With PBEsol, we obtain for cesium bifluoride (space group P63/mmc) a static εr of 5.7.
With HSE06, we obtain for Ni8Mg (space group I4/mmm) a formation enthalpy of -0.10 eV/atom.
Calculations on the W-Pd compound WPd7 (space group I4/mmm) with HSE06 (remark: doubtful: it includes the strain energy of another functional's geometry) yield a formation enthalpy of -0.12 eV/atom.
Calculations on Al2SiO5 (space group Cmcm) (keeping the Al2TiO5 lattice) with SCAN+rVV10 yield a harmonic average of the effective mass of holes over crystal directions of 1.890 m0.
With PBEsol+DMFT, we obtain for the Fe-Hf-Ga compound FeHf2Ga2 (space group P4/mbm) a long-time d-shell moment in the paramagnet (maximum over sites) of 1.280 μ_B, a maximum equal-time d-shell moment of 2.135 μ_B and a mass enhancement m*/m of 2.411.
With MACE-MPA-0 (machine-learned potential), we obtain for the magnesium scandium oxide Mg3Sc2O6 (space group R3m) (remark: without LO-TO splitting) a top zone-centre optical mode of 622 cm^-1.
With PET-OMAD-S (machine-learned potential), we obtain for GaAl2P2As (space group I4mm) a mean atomic volume of 16.8 Å^3/atom.
Calculations on KNa4I5 (space group Immm) with PET-OMat-S (machine-learned potential) yield a Hill-averaged shear modulus GH of 7.46 GPa, a VRH-averaged elastic modulus E of 18.91 GPa, a ν (Hill average) of 0.267, a polycrystalline longitudinal elastic wave velocity vl of 2.620 km/s, a polycrystalline transverse sound velocity of 1.478 km/s and a Debye temperature from elastic constants of 146.6 K.
Calculations on TiCo3Al2 (space group P4/mmm) with PBEsol yield a bulk elastic modulus of 192 GPa.
Calculations on rocksalt scandium bismuthide with LDA yield a formation enthalpy of -0.78 eV/atom.
With SevenNet-l3i5 (machine-learned potential), we obtain for the Ag-Pt-Co-Al compound AgPt2CoAl4 (space group Cmmm) (remark: doubtful: it relaxed to a cell whose proportions differ from the given one's by over 8%) a mean atomic volume of 14.4 Å^3/atom.
With SG4, we obtain for the Ba-In compound BaIn2 (space group P6/mmm) a formation enthalpy of -0.43 eV/atom.